Q: What does r²SCAN+rVV10 give for the antipolar orthorhombic HfO2 (210) surface, space group Pbca (long axis a, with water at a chemical potential of -1.5 eV from a free molecule's energy at 0 K, lowest termination found) (remark: this method missed its lab check)?
A: The surface energy γ is 1.68 J m-2.

Q: What does rev-vdW-DF2 give for the band of the C-H stretch of CH2 bonded to C and N (mixed with the C-H stretch of CH3 bonded to N; the lower in wavenumber of 2 such; 4 modes per cell) at the reacting site after the step N-H* + Hf(NEtMe)4 → N-Hf(NEtMe)3* + HNEtMe on β-Si3N4(0001) with 6.0 NH2 and 6.0 NH per nm² (1.5 nm² cell) (remark: the product may have lower forms)?
A: The mean bond distance of the stretching bonds is 1.117 Å.

Q: What does r²SCAN+rVV10 give for the band of the bend of CH bonded to two C and Zr (mixed with the C-C stretch of CH bonded to two C and Zr; the highest in wavenumber of 6 such; 2 modes per cell) at the reacting site after the step O-SiMe3* + ZrCp(NMe2)3 → O-Zr(C5H5)(NMe2)2* + SiMe3(NMe2) (earlier: SiMe3(NMe2) binds at O-H and loses NMe2 as HNMe2) on α-cristobalite SiO2(101) with 4.9 single silanols per nm² (1.6 nm² cell) (remark: such values missed their lab check in r2SCAN+rVV10; the product may have lower forms)?
A: The harmonic vibrational frequency (intensity-weighted average) is 1468 cm⁻¹ and the harmonic freq. (deuterated, H → D) is 1353 cm⁻¹.

Task: estimate the HSE06 on r²SCAN geometries result for an O atom (bonded to 4 Zn; 3.26 Å from the defect) at an O vacancy holding two H (charge +2; as one H on metal and a hydroxyl; the missing O was bonded to 4 Zn; nearest metals Zn at 1.8 Å, Zn at 2.1 Å, Zn at 2.7 Å, Zn at 2.9 Å and Ga at 3.5 Å) in amorphous In-Ga-Zn oxide (In:Ga:Zn = 1:3:6) (remark: such values missed their lab check; a learned potential made the glass).
Answer: nuclear quadrupole coupling constant C_Q of ¹⁷O 1.81 MHz

Q: What does LAK on r²SCAN geometries give for an O atom (bonded to 3 Ga; 3.69 Å from the defect) at interstitial H (charge -1; as a hydroxyl; nearest metals Ga at 2.4 Å, Ga at 2.6 Å, Ga at 2.6 Å, Ga at 2.7 Å and Ga at 2.8 Å) in amorphous Ga2O3 (remark: such values missed their lab check; a learned potential made the glass; metals trap two of the electrons; includes a lasting rearrangement of the glass)?
A: The nuclear quadrupole coupling constant C_Q of ¹⁷O is 5.23 MHz.

Task: estimate the transition-state theory with Eckart tunneling on PW6B95-D3(BJ)//ωB97X-D3(BJ) result for the gas-phase ligand-exchange reaction WO2Cl2 + SiH2Cl2 → WH(O)2Cl + SiHCl3 (remark: not checked against measurements).
Answer: log10 of the high-pressure-limit rate constant (cm³ molecule⁻¹ s⁻¹) at 100 °C -29.0, log10 of the high-pressure-limit rate constant (cm³ molecule⁻¹ s⁻¹) at 200 °C -26.1, log10 of the high-pressure-limit rate constant (cm³ molecule⁻¹ s⁻¹) at 300 °C -24.2 and log10 of the high-pressure-limit rate constant (cm³ molecule⁻¹ s⁻¹) at 400 °C -22.8

Q: What does DFT (r2SCAN) give for an In atom (bonded to 6 O; 2.81 Å from the defect) at interstitial H (charge +1; as a hydroxyl; nearest metals Zn at 2.6 Å, Ga at 2.8 Å, In at 2.8 Å, In at 2.8 Å and Ga at 2.9 Å) in a-In–Ga–Zn–O with cation ratio In:Ga:Zn = 2:1:3 (remark: not checked against measurements; a learned potential made the glass; includes a lasting rearrangement of the glass; without the cell's charged background, about 0.2 eV higher per unit of positive charge; with the core hole its sign may differ)?
A: The In 1s binding energy shift in the initial-state approximation, relative to the In mean in the pristine film is -0.27 eV and the change in the atom's initial-state In 1s binding energy on introducing the defect is -0.22 eV.

Q: What does DFT (r2SCAN) give for substitutional Mg on the Si site at the C core of the basal 30° Shockley partial dislocation in SiC (P6_3mc) (4H polytype, Burgers vector 1/3⟨1-100⟩, line along ⟨11-20⟩, glide plane (0001), core structure: glide set, with its core atoms paired along the line, one defect per 12.3 Å of line) (remark: this method missed its lab check in Si)?
A: The defect–dislocation binding energy at midgap E_F, q = -1 at the core and q = -2 in the bulk, positive for attraction is 0.93 eV, the binding energy to the dislocation in charge state 0 (positive = attractive) is 1.55 eV, the binding energy to the dislocation in charge state -1 (positive = attractive) is 1.34 eV and the binding energy to the dislocation in charge state -2 (positive = attractive) is 0.76 eV.

Task: estimate the LAK on r²SCAN geometries result for an In atom (neighbours O at 2.10, 2.13, 2.14, 2.15 and 2.25 Å; nearest metal In at 3.17 Å; 7.23 Å from the defect) at an O vacancy holding one H (charge 0; as H on metal; the missing O was bonded to 2 In and 1 Ga; nearest metals Ga at 2.0 Å, In at 2.0 Å, In at 2.1 Å, In at 3.7 Å and Ga at 3.7 Å) in amorphous In-Ga oxide (In:Ga = 1:1) (remark: not checked against measurements; a learned potential made the glass; it may ionize in a larger cell; the isotropic part lacks core polarization; this form is never the stable one in HSE06).
Answer: isotropic hyperfine interaction with the indium-115 nucleus 88.0 MHz, smallest-magnitude eigenvalue of the In-115 hyperfine matrix 87.0 MHz, intermediate-magnitude principal value of the ¹¹⁵In hyperfine tensor 88.0 MHz and strongest principal hyperfine coupling to the indium-115 nucleus 89.0 MHz

Q: What does hybrid DFT (HSE06) give for Zr-site La adjacent to O-site C in HfZrO4 (Pc) (an ordered alloy, in its lowest form at each charge) (remark: not checked against measurements)?
A: The P_min (q = -1, E_F at VBM), lowest principal value of the elastic dipole tensor P_ij (P > 0 for expansion) is 13.8 eV, the elastic dipole tensor, middle principal component, q = -1, E_F at VBM, positive if the defect expands the lattice is 19.3 eV and the largest elastic dipole eigenvalue at charge -1, Fermi energy at the valence-band maximum (positive if the lattice expands) is 31.8 eV.

Q: What does harmonic transition-state theory on rev-vdW-DF2 give for the elementary step SiH4(ads) + I(ads) → SiH3(ads) + HI(ads) on Si-terminated Mo3Si(110) at a precoverage of 5.9 I nm⁻² (1.35 nm² cell) (remark: this method missed its lab check on clean surfaces' barriers)?
A: The log10 of the forward rate coefficient in s⁻¹ per surface site at 200 °C, for unit coverages of the reactants is 0.0, the log10 of the forward rate coefficient in s⁻¹ per surface site at 300 °C, for unit coverages of the reactants is 1.7 and the log10 of the forward rate coefficient in s⁻¹ per surface site at 400 °C, for unit coverages of the reactants is 3.0.

Task: estimate the rev-vdW-DF2 result for inward diffusion of F at the Al-terminated θ-CuAl2(001) surface (the most weakly bound atom of an adsorbed layer of 9.6 F atoms/nm² (7 per cell), with the others left on the surface, from its most stable site up to 2.15 Å deep to that 2.15 to 5 Å deep) (remark: not checked against measurements; the layer reconstructs the surface, and other reconstructions may be lower; a whole plane shifted sideways, so it may depend on the slab's size; metastable, as a structure with a displaced host atom lies lower; a lower minimum on the outer side makes the barrier from there higher; the saddle leads to a state with a displaced host atom).
Answer: energy barrier for the entire pathway, neglecting zero-point vibrational energy 0.57 eV and zero-point energy (ZPE) contribution to the activation barrier -0.02 eV

Task: estimate the HSE06 on r²SCAN+rVV10 geometries result for polar orthorhombic (Pca21) HfO2 with La on 3.12% of the cation sites and P on 3.12% of the cation sites (stress-free, one quasi-random Hf30LaPO64 cell, uniform polarization reversal with the polar and spacer layers swapping roles) (remark: another path to the same state is lower).
Answer: calculated band gap E_g (at the transition state) 5.52 eV

Q: What does r²SCAN+rVV10 give for perovskite-type SrZrO3 with 1 Zn on the Zr sublattice and 1 vacancy on the O sublattice per 8 formula units (lowest arrangement found, stress-free, space group P1) (remark: not checked against measurements)?
A: The calculated band gap E_g is 2.67 eV.

Task: estimate the HSE06+D3(BJ)//r²SCAN+rVV10 result for the In monomer on monolayer MoTe2 (unreacted with the surface) (remark: the same calculation in r2SCAN+rVV10 missed its lab check).
Answer: E_bind vs. free atom (> 0 if bound) 1.75 eV

Task: estimate the DFT-LDA result for an anatase cell of 16 TiO2 units with yttrium replacing 1 of the titanium atoms and 1 Li in the interstices (lowest arrangement found, stress-free, space group P1, the ideal anatase cell's axes a ≤ b) (remark: not checked against measurements; includes local shifts around the defects).
Answer: average polar displacement of Ti along a 0.008 Å, average polar displacement of Ti along b 0.005 Å and mean Ti polar displacement ⟨u_c⟩ 0.000 Å

Q: What does rev-vdW-DF2 give for the band of the O-H stretch of OH bonded to three La (2 modes per cell) at the reacting site before the step O-H* + SiMe3(NMe2) → O-SiMe3* + HNMe2 on hydroxylated hexagonal La2O3(0001), with 10.0 OH per nm² (1.2 nm² cell) (remark: not checked against measurements; one of several forms of this termination)?
A: The IR intensity per cell with the field normal to the surface is 11 km/mol.

Q: What does DFT (r2SCAN) give for an O atom (bonded to 3 In and 1 Ga at 1.88 to 2.61 Å) in a-In–Ga–Zn–O with cation ratio In:Ga:Zn = 4:1:1 (defect-free, quenched sample 6) (remark: such values missed their lab check; a learned potential made the glass; the sign means little, as η is near 1)?
A: The nuclear quadrupole coupling constant C_Q of ¹⁷O is 2.02 MHz and the asymmetry η_Q of the quadrupole coupling tensor is 0.95.

Task: estimate the PBEsol on HSE06 geometries result for a regular Si-Si bond with added S (charge 0; 0.9 Å into the Si from the interface; nearest its centre are S at 0.8 Å, Si at 1.8 Å and Si at 1.8 Å) in a stack of nitrided SiO2 on Si(001) (remark: atoms' shifts narrowly missed their lab check; one small model of the interface).
Answer: initial-state ΔBE(Si 2p) due to the defect (avg. of 2 atoms, 1.8 Å from defect center) 0.22 eV, defect-induced N 1s core-level binding-energy shift without final-state effects, for an individual atom 2.8 Å from the defect centre -0.11 eV, initial-state ΔBE(O 1s) due to the defect (avg. of 2 atoms, 2.9 Å from defect center) 0.08 eV, initial-state ΔBE(Si 2p) due to the defect (avg. of 2 atoms, 3.0 Å from defect center) 0.01 eV, defect-induced initial-state Si 2p binding-energy shift averaged over 3 atoms 3.3 Å from the defect center (lower-valued of 2 site types at that distance) 0.13 eV and initial-state Si 2p core-level shift (CLS) in binding energy due to the defect for a single atom at 3.3 Å from its centre (higher in value of 2 inequivalent sites there) 0.19 eV

Task: estimate the DFT (r2SCAN) result for oxygen vacancy near the GeO2/Ge(111) interface (2.3 Å into the amorphous GeO2 from interface 1, at a site bonded to 2 Ge, Fermi level at the VBM of Ge, against O2 molecules) (remark: one site in one model; the carrier is trapped on other atoms nearby; not checked against measurements).
Answer: defect formation energy in charge state -2 4.85 eV

Task: estimate the hybrid DFT (HSE06) result for a N interstitial defect in ZrSiO4 (I4_1/amd) (in the lowest form on its migration path) (remark: a rival form or path lies close; not checked against measurements).
Answer: defect relaxation volume in charge state -3 at E_F = E_VBM 6.5 Å^3 and relaxation volume in charge state -3 with the Fermi level at the conduction band minimum -6.7 Å^3

Q: What does DFT (r2SCAN) give for an O atom (bonded to 1 In and 2 Ga; 2.61 Å from the defect) at interstitial H (charge -1; as H on metal; nearest metals Ga at 1.6 Å, Ga at 2.2 Å, Ga at 2.6 Å, In at 2.8 Å and Ga at 3.1 Å) in amorphous ternary oxide containing indium and gallium in a mole ratio of 1 to 2 (remark: such values missed their lab check; a learned potential made the glass; usually not the lowest form at this charge; the sign means little, as η is near 1)?
A: The nuclear quadrupole coupling constant C_Q of ¹⁷O is 4.49 MHz and the asymmetry η_Q of the quadrupole coupling tensor is 0.97.

Task: estimate the r²SCAN with a full core hole result for an O atom (neighbours Zn at 1.97 Å (which has 4 O), Zn at 1.98 Å (4 O), Zn at 2.00 Å (3 O), In at 2.14 Å (5 O); 3.66 Å from the defect) at an O vacancy (charge 0; the missing O was bonded to 1 In and 3 Zn; nearest metals Zn at 1.6 Å, Zn at 1.7 Å, In at 2.2 Å, Zn at 2.6 Å and Zn at 3.1 Å) in amorphous ternary oxide containing indium and zinc in a mole ratio of 1 to 5 (1 eV broadening, energy scale calibrated to ZnO's measured peak) (remark: such values missed their lab check; a learned potential made the glass).
Answer: O K-edge absorption threshold (taken at a cross-section of 0.25 Mb) 531.54 eV, O K-edge XAS centroid (528–548 eV) 538.96 eV, O K-edge XAS peak position (1st of 4 peaks) 532.5 eV, O K-edge absorption peak energy (2nd of 4 peaks) 535.2 eV, energy of the 3rd of 4 absorption maxima at the oxygen K edge 539.8 eV and O K-edge XANES peak energy (peak 4 of 4) 545.0 eV

Q: What does optB88-vdW//rev-vdW-DF2 give for Ni(acac)2 adsorbed on Al/Ni-terminated NiAl(110) precovered with 11.0 H per nm² (1.64 nm² cell, acac: acetylacetonate) (remark: the same calculation in rev-vdW-DF2 missed its lab check on clean surfaces)?
A: The E_ad (negative = bound) is -2.03 eV and the change in adsorption energy relative to the clean surface (positive = weaker binding) is 0.00 eV.